When a regular Si-Si bond with added 2 F near the interface of SiO2 on relaxed Si0.25Ge0.75(001) (0.7 Å into the Si0.25Ge0.75 from interface 2) is calculated with hybrid DFT (HSE06) (remark: one site in one model; one charge is only metastable; this method missed its lab check), the ε(+2/0) − E_VBM, Si0.25Ge0.75 is -0.79 eV.